According to rev-vdW-DF2, Al(Me-amd)(C2H5) adsorbed on Al-terminated θ-CuAl2(001) (Me-amd: N,N'-dimethylacetamidinate) has a work function change on adsorption (one adsorbate per 1.46 nm²) of -0.37 eV and a highest harmonic wavenumber of the adsorbate of 3013 cm-1.
At the r2SCAN+rVV10 level, RuCp2 adsorbate on the bare Al(111) surface (coverage 0.91 × 10¹⁴ cm⁻², molecular state) shows a work function change on adsorption of -0.41 eV.
According to r2SCAN+rVV10, adsorbed CF2 on bare Ti(0001) (coverage 0.84 × 10¹⁴ cm⁻², molecular state) (remark: the slab's magnetism is unchecked; the slab's magnetism is probably much exaggerated; at best metastable, as a reacted form is lower in r2SCAN+rVV10) has a work function change on adsorption of 0.16 eV and a magnitude of the adsorbate's Hirshfeld spin moment of 0.13 μB.
According to r2SCAN+rVV10, RuO4 on the bare (001) surface of TiSi2 in the C54 structure (coverage 0.64 × 10¹⁴ cm⁻², molecular state) (remark: partly dissociated, with a bond stretched by over 18%; the thin slab distorts; the surface is metastable, as it has a lower form; at best metastable, as a reacted form is lower in r2SCAN+rVV10; a bond of the surface opens) has a work function change on adsorption of 0.67 eV.
At the r2SCAN+rVV10 level, clean RuAl(110) with adsorbed AlCl3 (coverage 1.00 × 10¹⁴ cm⁻², molecular state) (remark: at best metastable, as a reacted form is lower in r2SCAN+rVV10) shows a work function change on adsorption of 0.32 eV.
According to r2SCAN+rVV10, C2H2 adsorbed on Ru(0001), with a full layer of H in fcc hollows (coverage 0.99 per nm², intact) (remark: at best metastable, as a reacted form is lower in r2SCAN+rVV10; a bond of the surface opens) has a work function change on adsorption of -0.50 eV.
At the rev-vdW-DF2 level, Ni(CO)4 adsorbed on Al/Ni-terminated NiAl(110) precovered with 12.8 Al per nm² (0.94 nm² cell) (remark: the surface itself rearranges; an adsorbed state may be short-lived) shows a work function change on adsorption of 0.21 eV and a highest harmonic wavenumber of the adsorbate of 2044 cm-1.